Computed values

Compound  Symmetry  Theory  Result
EuPdIn  P-62m  r2SCAN meta-GGA  shear modulus 26.4 GPa; Young's modulus 70.2 GPa; Poisson ratio 0.33; density 8.77 g/cm³; hydrostatic bulk modulus 68.0 GPa; universal anisotropy index 0.54
MgNb4Pt5  P4/mmm  r2SCAN meta-GGA  bulk modulus 217 GPa
NpTl<sub>4</sub>S<sub>4</sub>  C2/m  r²SCAN+rVV10 shifted to the HSE06 gap  refractive index at 589 nm (along b) 3.16; refractive index at 589 nm (at 22° from c) 3.19; refractive index at 589 nm (at 54° from a) 3.23
HfMo  Imma  r2SCAN meta-GGA  nearest neighbours (Mo–Mo) 2.60 Å; nearest neighbours (Hf–Mo) 2.89 Å
C<sub>9</sub>H<sub>10</sub>ClF<sub>2</sub>NPd  P-1  r²SCAN+rVV10  electrons per atom (filled shells, N 2p) 3.1; band centre from the valence band top (filled shells, N 2p) -5.34 eV; electrons per atom (filled shells, H 1s) 0.7; band centre from the valence band top (filled shells, H 1s) -5.67 eV; electrons per atom (filled shells, Pd 4d) 8.9; band centre from the valence band top (filled shells, Pd 4d) -1.45 eV
AlHoF<sub>6</sub>  Fm-3m  r2SCAN meta-GGA  formation energy -4.16 eV/atom
Ti<sub>2</sub>LaBa<sub>2</sub>O<sub>7</sub>  I4/mmm  r²SCAN+U  bulk modulus 136 GPa
VMgTl<sub>2</sub>F<sub>6</sub>  Fm-3m  r²SCAN+U  electrons per atom (filled shells, F 2p) 5.7; band centre from the valence band top (filled shells, F 2p) -5.78 eV
GdYO2S  P3m1  r2SCAN meta-GGA  mean Bader basin volume (Gd) 15.1 Å³; mean Bader basin volume (Y) 13.1 Å³; mean Bader basin volume (O) 14.4 Å³; mean Bader basin volume (S) 27.0 Å³
Cr<sub>2</sub>CaBa<sub>2</sub>F<sub>14</sub>  P2/c  r²SCAN+U  computed least direct gap 1.20 eV
Sr2Mg3Zn4Al  P-4m2  r2SCAN meta-GGA  states at the Fermi level 0.52 per eV per atom
MoW<sub>2</sub>Te<sub>6</sub>  P3m1  r²SCAN+rVV10 shifted to the HSE06 gap  computed onset above band gap 0.16 eV; onset of direct absorption at 10 per μm 1.58 eV; direct absorption at 589 nm 26 per μm; efficiency of an ideal solar cell 0.5 μm thick by direct absorption 29.2 %
NaBe2In3F8  P-3m1  r2SCAN meta-GGA  formation energy -2.68 eV/atom
YAgAuSi2  I-4m2  r2SCAN meta-GGA  bulk modulus 118 GPa
ZnMn3(P2O7)2  P21/c  r²SCAN+U  electron density of states mass 0.35 m_e; effective density of conduction states at 300 K 5.2e+18 per cm³; distance to the next conduction band of its spin 0.84 eV; distance to the conduction bottom of the other spin 0.09 eV; hole mass 42 m_e; hole density of states mass 17 m_e
ordered Sr<sub>0.5</sub>Ca<sub>0.5</sub>Te  P6<sub>3</sub>/mmc  HSE06 hybrid DFT  computed least direct gap 2.94 eV; computed band gap with spin-orbit coupling 2.01 eV; computed least direct gap with spin-orbit coupling 2.81 eV
K3Cu2PdBr9  P-3m1  r²SCAN+U+rVV10  interband ε2 (0.5 eV) 23; interband ε2 (0.75 eV) 23; interband ε2 (1 eV) 13; interband ε2 (1.25 eV) 8.7; interband ε2 (1.5 eV) 6.1; interband ε2 (2 eV) 2.9
Cs2MnVS4  Fddd  r²SCAN+rVV10 shifted to the HSE06 gap  computed onset above band gap 0.34 eV; onset of direct absorption at 10 per μm 2.25 eV; direct absorption at 589 nm 0.00 per μm; efficiency of an ideal solar cell 0.5 μm thick by direct absorption 10.3 %
Bi<sub>2</sub>Pd<sub>6</sub>Ca  P-3m1  r2SCAN meta-GGA  colour CIELAB (L*) 78; colour CIELAB (a*) 3; colour CIELAB (b*) 6; colour CIELAB (C*) 7
MgMoSn4  I4/mcm  r2SCAN meta-GGA  shear modulus 39.3 GPa; Young's modulus 99.8 GPa; Poisson ratio 0.27; density 7.20 g/cm³; hydrostatic bulk modulus 72.8 GPa; universal anisotropy index 1.2
Sc6HfZr5  C2/m  r2SCAN meta-GGA  volume 23.7 Å³/atom
C<sub>6</sub>H<sub>4</sub>CuN<sub>2</sub>O<sub>10</sub>  C2/c  r²SCAN+U+rVV10  mean Bader charge (Cu) 1.33 e; mean Bader charge (C) 0.75 e; mean Bader charge (O) -0.91 e; mean Bader charge (N) 0.33 e; mean Bader charge (H) 0.64 e
Cu<sub>4</sub>Pd<sub>15</sub>Rh  P4/mmm  r²SCAN+SOC  magnetic anisotropy constant -0.098 MJ/m³; magnetic anisotropy energy -0.17 meV per magnetic atom; spin magnetisation 0.17 T
Sn<sub>3</sub>As<sub>2</sub>Te<sub>2</sub>S<sub>4</sub>  R-3m  r²SCAN+rVV10  computed least direct gap 0.14 eV; computed band gap with spin-orbit coupling 0.08 eV
ZrSe<sub>2</sub>  P6<sub>3</sub>mc  r²SCAN+rVV10  electron density of states mass 4.5 m_e; effective density of conduction states at 300 K 2.4e+20 per cm³; distance to the next conduction band 0.00 eV; hole mass 0.56 m_e; hole density of states mass 1.9 m_e; effective density of valence states at 300 K 6.4e+19 per cm³
ZnCu<sub>3</sub>Ni<sub>6</sub>  Cm  r2SCAN meta-GGA  formation energy 0.05 eV/atom
Ga<sub>5</sub>CuNiLa  Imm2  r2SCAN meta-GGA  width of hyperbolic range 0.00 eV; mean interband ε2 from 800 to 2500 nm 34
ordered BaTe<sub>0.8</sub>S<sub>0.2</sub>  Immm  r²SCAN+rVV10  volume 41.0 Å³/atom
catamarcaite Cu<sub>6</sub>GeWS<sub>8</sub>  -  r²SCAN+SOC  valence spin splitting 0.00 meV; valence spin splitting coefficient α 0.06 eV Å; conduction spin splitting 0.00 meV
SnZrSr<sub>2</sub>O<sub>6</sub>  P2<sub>1</sub>/c  r2SCAN meta-GGA  mean Bader basin volume (Sr) 16.3 Å³; mean Bader basin volume (Zr) 9.8 Å³; mean Bader basin volume (Sn) 9.6 Å³; mean Bader basin volume (O) 14.0 Å³
NdLiP<sub>4</sub>O<sub>12</sub>  C2/c  r2SCAN meta-GGA  nearest neighbours (P–O) 1.48 Å; nearest neighbours (Li–O) 1.95 Å; nearest neighbours (Nd–O) 2.39 Å
Bi<sub>4</sub>PdRh<sub>3</sub>Ba<sub>2</sub>  P-4m2  r²SCAN+rVV10  states at Fermi level with spin-orbit coupling 0.67 per eV per atom